Calculated properties

1. AlN (0001) face with adsorbed fluorine (F/top-layer Al atomic ratio = 0.75), surface Al atom (bonded to 3 N and F; 1.8 Å below the adsorbate-free surface's top heavy atom; one of 2 alike) beside intact adsorbed PH3, 1.00 nm⁻² coverage: r2SCAN+rVV10 (remark: the slab has an unscreened polarization field; a bond of the surface opens) shortest bond length Al-N 1.87 Å, longest bond length Al-N 1.92 Å, bond length Al-F 1.93 Å